Simulation summary

| Formula | System | Functional | Remark | Result |
|---|---|---|---|---|
| AlCl3 adsorbed on a diamond (111) slab with each outermost C capped by one H | molecular adsorption, coverage 1.14 nm⁻² | RPBE-D3//r²SCAN+rVV10 | not checked against measurements | adsorption energy relative to ½ Al2Cl6 0.12 eV |
| a-HfO2 with an OH site density of 6.7 sites/nm² | reaction PH2(tBu) → C4H10P* + H* (by P-H scission, with the H going to the surface's O; PH2(tBu) = (tert-butyl)phosphine), 1.19 nm² supercell | ωB97M-V//r²SCAN+rVV10 | not checked against measurements; one patch of a glass that a learned potential made; other bonds change too | reaction energy to the adsorbed products relative to the separated reactants (annealed surface) -0.21 eV |